Calculated properties

(11-20)-oriented PdAu2 surface [R-3m], 4.3 Å thick film by DFT-PBEsol -> surface energy 1.51 J/m²
AlB4N3P2 [Imm2] by DFT (r2SCAN) -> calculated widest gap near the Fermi level 1.304 eV, calculated gap between filled and empty levels 1.304 eV
yttrium pyrogermanate [C2/m] by DD-RSH-CAM -> calculated band gap 7.68 eV
In2AlP3 [Pm], neutral P interstitial, 24-atom cell, from the pure elements by DFT (LDA) (remark: doubtful: it includes the strain energy of another functional's geometry) -> formation energy 2.55 eV
Ir2NiO6 [P42/mnm], (001) surface, 13.9 Å film by DFT-PBEsol -> mean distance to the nearest neighbour 1.876 Å, distance between the film's outermost nuclei 13.74 Å, shortest distance between two atoms 1.748 Å
V2Pt3S3Se7, neutral platinum vacancy defect (site 2 of 3) in a sheet, supercell size: 30 atoms by DFT (r2SCAN) -> net spin moment of the cell 4 μB, largest spin moment on one atom 1.191 μB
Hf4Ir3RhAs4 [P-43m] by DFT (r2SCAN) -> volume 18.7 Å³ per atom
Zr8Cu2GaPd [P422] by AM05 (remark: doubtful: it includes the strain energy of another functional's geometry) -> energy of mixing from Zr4CuGa and Zr4CuPd in the I422 structure 16.18 meV/atom
PtNiF2 [R-3m] by optB86b-vdW -> magnetic moment 0.51 μB per atom
Si [Ia-3], Bi substituting for Si, 1 in 64 by DFT (r2SCAN) -> substitution energy 1.55 eV
BaAu3Ga2 [P6/mmm] by r2SCAN+SOC -> density of states within about 0.4 eV of the Fermi level 0.415 states/eV per atom
TaW2MoSe8 [P-6m2], neutral interstitial lithium, supercell size: 36 atoms, reference: pure elements by hybrid DFT (HSE06) (remark: doubtful: it includes the strain energy of another functional's geometry) -> formation energy -0.39 eV
(001)-oriented In3Se2S2 surface [C2/m], 13.3 Å thick film by DFT-PBEsol -> calculated band gap 0.00 eV
silver aluminum selenide [P3m1] by hybrid DFT (HSE06) -> calculated widest gap near the Fermi level 1.881 eV, calculated gap between filled and empty levels 1.881 eV; vs lab value: AgAlSe2 (chalcopyrite, I-42d): band gap 2.55 eV
(110)-oriented Mg2YAg surface [F-43m], 7.4 Å thick film by HSEsol+SOC -> calculated band gap 0.00 eV
(11-20)-oriented BaOsFeO6 surface [P312], 10.2 Å thick film by DFT (r2SCAN) -> largest spin moment on one atom 3.800 μB
Pt2STe3, sheet by sX-LDA -> ionization energy 5.06 eV
LuPdSn [P31m], Sc substituting for Lu, 1 in 9 by r2SCAN+D3(BJ)+SOC (remark: doubtful: it includes the strain energy of another functional's geometry) -> substitution energy 0.16 eV
Sr5Se4Te [I4/m], (100) surface, 19.9 Å film by PBEsol+D3(BJ) -> ionization energy 4.24 eV
InAlN2 [Pmm2] by DFT (r2SCAN) -> lattice constant a 3.289 Å, lattice constant b 10.14 Å, lattice constant c 4.598 Å
CuSnSb2 [I-42d] by hybrid DFT (HSE06) -> density of states within about 0.2 eV of the Fermi level 0.466 states/eV per atom
CaOF [C2/m], N substituting for O, 25% N by r2SCAN+D3(BJ) -> net spin moment of the cell 1 μB, largest spin moment on one atom 0.392 μB
Nb5Se4 [I4/m], aluminum atom occupying a niobium lattice site (7-fold site), substitution level 1/15 by HISS -> density of states within about 0.4 eV of the Fermi level 0.368 states/eV per atom
Ba2TaRuO6 [Fm-3m], antimony atom occupying a tantalum lattice site, substitution level 1/4 by r2SCAN+D3(BJ) -> density of states within about 0.4 eV of the Fermi level 0.254 states/eV per atom, spin polarisation near the Fermi level -77.46 %, net spin moment of the cell 4.017 μB, largest spin moment on one atom 0.729 μB
Ti4NbMo3C4 [R3m], neutral interstitial hydrogen, supercell size: 24 atoms, reference: pure elements by DFT-PBEsol -> formation energy -0.90 eV
MgAg2AsS4 [I-4], neutral magnesium vacancy defect, supercell size: 32 atoms, reference: pure elements by PET-OMAD-S (machine-learned potential) -> formation energy 2.44 eV
SrAl2 [P6/mmm] by DFT (LDA) -> density of states within about 0.2 eV of the Fermi level 0.538 states/eV per atom, mean Fermi velocity 6.253 10⁵ m/s
PdCuSn [I4/mmm] by DFT-PBEsol -> density of states within about 0.4 eV of the Fermi level 0.349 states/eV per atom
La2Ir5B4 [Fmmm], cobalt atom occupying an iridium lattice site (site 2 of 3), substitution level 1/15 by OFR2 -> density of states within about 0.4 eV of the Fermi level 0.306 states/eV per atom
ordered Cd0.5Zn0.5Te [C2], antimony atom occupying a tellurium lattice site (next to 2 Cd and 2 Zn), x_Sb = 5.56% by DFT (r2SCAN) -> calculated widest gap near the Fermi level 1.136 eV, calculated gap between filled and empty levels 0.000 eV
(100)-oriented ordered Mg0.75Zn0.25Ga surface [Immm], 7.5 Å thick film by hybrid DFT (HSE06) -> work function 3.38 eV
(100)-oriented lithium zirconate surface [Cmmm], 10.5 Å thick film by DFT (r2SCAN) -> electron affinity 2.16 eV